Simulation summary

r2SCAN gives an H atom (neighbours Ga at 1.66 Å (which has 3 O), Zn at 1.77 Å (3 O); nearest O at 2.79 and 2.84 Å) at an O vacancy holding one H (charge +1; as H on metal; the missing O was bonded to 1 Ga and 2 Zn; nearest metals Ga at 1.8 Å, Zn at 2.0 Å, Zn at 2.5 Å, Zn at 3.5 Å and Zn at 3.7 Å) in amorphous In-Ga-Zn oxide (In:Ga:Zn = 1:1:2) (remark: such values missed their lab check, which had only other elements; a learned potential made the glass) a C_Q(²H) of 0.068 MHz and a η (EFG) of 0.27.